First-principles data

amorphous In-Ga-Zn-O (In:Ga:Zn = 5:1:3), O atom (bonded to 4 In; 2.50 Å from the defect) at an O vacancy (charge +2; the missing O was bonded to 2 In and 2 Zn; nearest metals In at 2.4 Å, Zn at 2.5 Å, Zn at 2.5 Å, In at 2.7 Å and Zn at 3.0 Å) / HSE06 on r2SCAN geometries (remark: such values missed their lab check; a learned potential made the glass) / NQCC C_Q for ¹⁷O 3.93 MHz
amorphous InGaZnO4 (cooled at 270 K/ps), O atom (bonded to 2 Ga and 1 Zn; 2.94 Å from the defect) at interstitial H (charge -1; as a hydroxyl; nearest metals Ga at 2.3 Å, Ga at 2.6 Å, In at 2.9 Å, Ga at 2.9 Å and Zn at 3.0 Å) / LAK on r2SCAN geometries (remark: such values missed their lab check; a learned potential made the glass; metals trap two of the electrons, and in HSE06 such forms are almost never as stable as charge +1; includes a lasting rearrangement of the glass) / NQCC C_Q for ¹⁷O -3.86 MHz